First-principles data

metal-ferroelectric-metal stack of (111)-oriented Pca2_1 Hf0.5Zr0.5O2 and Rh(111) electrodes at zero bias, 6 cation planes thick, ordered alloy, fcc Rh strained to fit the film, abrupt single-domain model, polarization counted from cubic fluorite, with 1 O added for each outermost cation at its top interface, polarized away from the top interface; r²SCAN+rVV10 (remark: not checked against measurements; includes any change in the interface's reconstruction); O insertion energy at the stoichiometric interface (μO from O2 at 0 K, no correction applied): -1.53 eV per O added